Compound; Space group; System; Functional; Remark; Result
Y3GeC; Cmcm; -; r2SCAN; -; density of states within about 0.4 eV of the Fermi level 0.668 states/eV per atom
thallium mercury selenide (Tl2HgSe2); P21/c; neutral vacant Se site (Va_Se), 30 atoms/cell; CAM-B3LYP; doubtful: the k-mesh, or the interpolation on it, may be too coarse; "calculated widest gap near the Fermi level 3.519 eV; calculated gap between filled and empty levels 3.519 eV"
BaLaNO; R3m; -; MACE-MPA-0 (machine-learned potential); -; formation energy -1.96 eV/atom
lanthanum iridium platinum phosphide (La2Ir2Pt2P3); I-4m2; -; PBEsol; -; volume 17.9 Å³/atom